Simulation summary

La$_2$SnF$_8$ (C2/m, #12) was studied in r²SCAN, where its effective mass of holes in the b direction equals 1.6 mₑ and its c-axis hole effective mass equals 36 mₑ.